Simulation summary

compound; space group; case; theory; remark; result
amorphous In-Ga-Zn oxide (In:Ga:Zn = 5:1:3); -; "O atom (bonded to 2 In and 2 Zn; 3.69 Å from the defect) at interstitial H (charge -1; as a hydroxyl; nearest metals Ga at 2.3 Å, Zn at 2.4 Å, In at 2.7 Å, Zn at 2.8 Å and In at 2.9 Å)"; r2SCAN; "not checked against measurements; a learned potential made the glass; it may ionize in a larger cell; metals trap two of the electrons, and in HSE06 such forms are almost never as stable as charge +1; includes a lasting rearrangement of the glass; without the cell's charged background, about 0.2 eV higher per unit of positive charge; with the core hole its sign may differ"; "initial-state oxygen 1s core-electron binding energy minus its mean value in the film without defects 0.22 eV; initial-state O 1s core-level binding energy shift relative to the same atom in the defect-free structure 0.48 eV"
WC; P6̄m2; WC-type, [0001] tension under a constant hydrostatic tensile stress of 2 GPa, other stress components relaxed, stress and strain relative to the hydrostatic state; r2SCAN; past the first instability in r2SCAN; "interatomic distance of the most elongated W-C neighbor pair at 27.5% strain in tension 2.429 Å; interatomic distance of the most elongated W-C neighbor pair at 30% strain in tension 2.451 Å; interatomic distance of the most elongated W-C neighbor pair at 32.5% strain in tension 2.474 Å; interatomic distance of the most elongated W-C neighbor pair at 35% strain in tension 2.497 Å"
amorphous indium zinc oxide with an atomic In:Zn ratio of 1:5; -; "O atom (bonded to 4 Zn; 3.25 Å from the defect) at an O vacancy (charge 0; the missing O was bonded to 4 Zn; nearest metals Zn at 1.7 Å, Zn at 1.7 Å, Zn at 1.8 Å, Zn at 2.4 Å and Zn at 3.2 Å)"; HSE06 on r2SCAN geometries; "such values missed their lab check; a learned potential made the glass"; C_Q (e²qQ/h) of ¹⁷O -1.65 MHz
amorphous multicomponent oxide with In, Ga and Zn cations in a mole ratio of 1:4:1; -; "Ga atom (bonded to 4 O; 3.74 Å from the defect) at an O vacancy holding one H (charge +1; as H on metal; the missing O was bonded to 2 Ga and 1 Zn; nearest metals Ga at 1.9 Å, Ga at 1.9 Å, Zn at 2.3 Å, Zn at 3.6 Å and Zn at 3.7 Å)"; HSE06 on r2SCAN geometries; "such values missed their lab check; a learned potential made the glass"; C_Q (e²qQ/h) of ⁷¹Ga 22.8 MHz
amorphous indium gallium oxide with an atomic In:Ga ratio of 2:1; -; "O atom (bonded to 3 In; to 4 In without the defect; 3.63 Å from the defect) at an O vacancy (charge +2; the missing O was bonded to 2 In and 2 Ga; nearest metals Ga at 2.3 Å, Ga at 2.3 Å, In at 2.4 Å, In at 2.4 Å and In at 3.6 Å)"; LAK on r2SCAN geometries; "such values missed their lab check; a learned potential made the glass"; C_Q (e²qQ/h) of ¹⁷O 3.67 MHz
freestanding ZnO thin film with (0001) orientation and 7 cation layers derived from the wurtzite structure (P63mc); -; 2×2 cell, with 2 × (OH⁻ added on the positive face and H⁺ added on the negative face), doped with 1 In for Zn and 1 N for O per 36 Å² cell, dopants in the outermost cation layer at the polarization's negative face; LDA on r2SCAN+rVV10 geometries; not checked against measurements; solution energy (taking up bixbyite In2O3 and NH3 and giving off wurtzite ZnO and H2O) 0.978 eV per In
α-quartz SiO₂; -; boron-sodium pair (B_Si–Naᵢ), charge +1, spin 1/2, about C1 symmetry, nucleus: Si with 4 O at 1.59 to 1.67 Å, 1.67 Å from the atom with the most spin; PBEsol on HSE06 geometries; "not fully relaxed; the isotropic part lacks core polarization"; "²⁹Si isotropic hyperfine coupling constant 34.3 MHz; b(²⁹Si) (A∥ = a + 2b) -0.71 MHz"
SiH3CH3 adsorbed on Si-terminated Mo3Si(110) precovered with 7.4 CH3 per nm²; -; 1.35 nm² cell; rev-vdW-DF2; "the layer rearranges into a higher form than its reference, and a lower one may exist; the layer has a lower arrangement that the search missed"; "shortest Si-Si bond length at the adsorbate/surface interface 2.43 Å; shortest adsorbate-to-substrate Si–Mo bond distance 2.46 Å; shortest adsorbate-to-substrate H–Mo bond distance 1.79 Å; shortest adsorbate-to-substrate H–Si bond distance 1.68 Å; length of the C–H bond in the adsorbed state 1.10 Å; length of the C–Si bond in the adsorbed state 1.88 Å"
aqueous [Y(C4H3O6)(H2O)6]; -; "capped square antiprismatic, singlet, ligand bound by 1 alcohol O and 2 carboxyl O, protonated at alcohol O; ligand, in any protonation state: L-tartrate"; ωB97M-V/SMD//B3LYP-D4 with no outer waters; -; "q_IAO(Y) 1.34 e; total IAO partial charge on L-tartrate -2.14 e; IAO charge per coordinated H2O (avg.) 0.13 e; maximum hydrogen IAO charge 0.429 e"
gaseous GaMe3(PMe3); -; name: trimethyl(trimethylphosphine)gallium; G0W0@ωB97X-D3(BJ)//ωB97X-D3(BJ); not checked against measurements; "vertical ionization energy from occupied level 8 (counted from the HOMO, degenerate levels as one) 15.5 eV; vertical ionization energy from occupied level 9 (counted from the HOMO, degenerate levels as one) 15.9 eV; vertical ionization energy from occupied level 10 (counted from the HOMO, degenerate levels as one) 18.5 eV; vertical ionization energy from occupied level 11 (counted from the HOMO, degenerate levels as one) 20.7 eV; vertical ionization energy from occupied level 12 (counted from the HOMO, degenerate levels as one) 21.2 eV; vertical ionization energy from occupied level 13 (counted from the HOMO, degenerate levels as one) 23.2 eV"
N₂H₄ adsorbed on the Ir(211) surface with 1.6 preadsorbed Cp ligands per nm²; -; slab cell with a surface area of 1.82 nm²; optB88-vdW//rev-vdW-DF2; "the same calculation in rev-vdW-DF2 missed its lab check on clean surfaces; the clean surface's cell may differ in width"; change in adsorption energy relative to the clean surface (positive = weaker binding) 0.44 eV
AlN; -; carbon-titanium pair (C_N–Ti_Al), charge -1, spin 1/2, about Cs symmetry, nucleus: Al with 3 N at 1.91 to 1.92 Å and 1 C at 1.92 Å, 3.0 Å from the atom with the most spin; HSE06; the isotropic part lacks core polarization; "smallest-magnitude principal component of A(²⁷Al) -3.29 MHz; principal ²⁷Al hyperfine coupling of second-largest magnitude -4.70 MHz; aluminum-27 A-tensor principal value with the largest magnitude -5.68 MHz"
F-terminated monoclinic HfO₂(001) (7.6 bridging F/nm²); -; F atom (bonded to 2 Hf of the surface) of reacted NF3 (split into NO (with O from the slab, with no bond to the surface) and 3 × F (on Hf)), adsorption density 0.95 nm⁻²; r2SCAN+rVV10; "one of several forms of this termination; the surface is metastable, as it has a lower form; other products may be lower"; "shortest F(adsorbate)–Hf(surface) bond length 2.05 Å; maximum bond length r_max(F–Hf_surf) 2.12 Å; vertical position with respect to the top non-H surface atom prior to adsorption -0.2 Å"
GaN; -; beryllium dopant on a gallium site, charge 0, spin 1/2, about C3v symmetry, nucleus: N with 4 Ga at 1.95 Å, 2.99 Å from the atom with the most spin, mean of 3 alike; HSE06; -; "nitrogen-14 hyperfine interaction tensor eigenvalue closest to zero 1.56 MHz; ¹⁴N principal hyperfine coupling constant (middle by magnitude) 1.60 MHz; largest-magnitude principal value of the ¹⁴N hyperfine tensor 9.07 MHz; core contribution to A_iso(¹⁴N) -2.40 MHz"
gas-phase silyl group transfer between RuCl₄ and SiHCl₃ producing Ru(SiCl₃)Cl₃ and HCl; -; -; transition-state theory with Eckart tunneling on ωB97M-V//ωB97X-D3(BJ); "not checked against measurements; a ground state's spin is unsure"; "log10 of the per-collision reaction probability at 100 °C in the high-pressure limit -20.3; log10 of the per-collision reaction probability at 200 °C in the high-pressure limit -17.1; log10 of the per-collision reaction probability at 300 °C in the high-pressure limit -14.9; log10 of the per-collision reaction probability at 400 °C in the high-pressure limit -13.4"
CHCN adsorbed on the Co/Si-terminated CoSi₂(110) surface; -; -; RPBE//rev-vdW-DF2; the same calculation in rev-vdW-DF2 missed its lab check; E_f [CH₄(g)/NH₃(g)/H₂(g) reference] 4.10 eV
amorphous In-Zn oxide (In:Zn = 1:3); -; O atom (neighbours Zn at 2.01 Å (which has 4 O), Zn at 2.01 Å (5 O), In at 2.09 Å (5 O), Zn at 2.10 Å (4 O)), defect-free, quenched sample 6; r2SCAN ΔSCF; "not checked against measurements; a learned potential made the glass"; oxygen 1s core-level binding energy minus its mean value in the film without defects 0.07 eV
gas-phase dissociative electron attachment e⁻ + MnCp(CO)(SMe2) → MnCp(SMe2)⁻ (as loosely held pieces) + CO; -; -; B2GP-PLYP-D3(BJ)//ωB97X-D3(BJ); "not checked against measurements; spin-contaminated"; 0 K thermochemical limit for the reaction 0.15 eV
diamond cubic Si; Fd-3m; Bi on Si's site next to S on Si's site, charge 0, spin 1/2, about Cs symmetry, nucleus: Si with 1 S at 2.33 Å and 3 Si at 2.33 to 2.35 Å, with the most spin, mean of 2 alike; PBEsol on HSE06 geometries; "probably depends on the cell's size; the isotropic part lacks core polarization"; "²⁹Si isotropic hyperfine coupling constant -17.7 MHz; b(²⁹Si) (A∥ = a + 2b) -8.28 MHz"
amorphous Ga2O3; -; "Ga atom (bonded to 4 O; 3.69 Å from the defect) at interstitial H (charge -1; as a hydroxyl; nearest metals Ga at 2.5 Å, Ga at 2.5 Å, Ga at 2.8 Å, Ga at 2.9 Å and Ga at 3.1 Å)"; HSE06 on r2SCAN geometries; "such values missed their lab check; a learned potential made the glass; metals trap two of the electrons; the sign means little, as η is near 1"; C_Q (e²qQ/h) of ⁷¹Ga 7.5 MHz
alpha-Al2O3; R-3c; Tc on Al's site, charge +3, spin 1/2, about C1 symmetry, nucleus: O with 1 Tc at 1.84 Å and 3 Al at 1.93 to 2.16 Å, 1.84 Å from the atom with the most spin; HSE06; -; "¹⁷O A_iso -3.64 MHz; ¹⁷O dipolar hyperfine coupling T (A∥ = a_iso + 2T) -15.6 MHz; ¹⁷O C_Q -2.92 MHz; electric field gradient asymmetry parameter 0.74; spin density integrated over the atom's Voronoi cell 0.066 electrons; integrated s spin density inside the atomic PAW sphere 0.001 electrons"
hydroxylated anatase TiO₂ (001) facet with 4.7 singly coordinated OH groups per nm²; -; "C atom (in C7H20NSi, which has no bond to the surface; bonded to 2 H, N and C; one of 2 alike) of reacted SiMe3(NEt2) (turned into C7H20NSi (with H from the slab, with no bond to the surface)), adsorption density 0.78 nm⁻²"; r2SCAN ΔSCF on r2SCAN+rVV10 geometries; "not checked against measurements; the real surface's full reconstruction is left out; other products may be lower"; "core-level C 1s binding-energy shift (relative to C bonded to 2 H, N and C in gaseous SiMe3(NEt2)) 1.09 eV; initial-state part of the C 1s shift (relative to C bonded to 2 H, N and C in gaseous SiMe3(NEt2)) 2.06 eV; final-state (screening) part of the C 1s shift (relative to C bonded to 2 H, N and C in gaseous SiMe3(NEt2)) -0.97 eV"
Ni₂Al₃; P3̄m1; Zn impurity, chemical potentials bounded by the elemental phases or spontaneous vacancy formation, competing compounds not considered; r2SCAN; "this method missed its lab check; this route is in doubt"; "activation energy for Ni-vacancy-mediated diffusion at equilibrium under Ni-rich conditions, referenced to the most stable site 6.52 eV; Q (V_Al mechanism, equilibrium, Ni-rich, from the most stable site) 2.95 eV; Q (V_Ni mechanism, equilibrium, Al-rich, from the most stable site) 3.35 eV; activation energy for Al-vacancy-mediated diffusion at equilibrium under Al-rich conditions, referenced to the most stable site 5.10 eV"
Mo; Im3̄m; W_Mo-H_i pair, separated by 2.88 Å, 2 host atoms adjacent to both, 4 Mo around H, 108-site supercell; r2SCAN; -; "relaxation volume difference ΔΩ_rel (pair minus sum of isolated defects) 0.0 Å3; largest shift in position of any host atom 0.08 Å; QTAIM atomic charge q(W) -0.16 e; minimum W-Mo distance 2.72 Å; off-center displacement of W 0.02 Å; QTAIM atomic charge q(H) -0.52 e"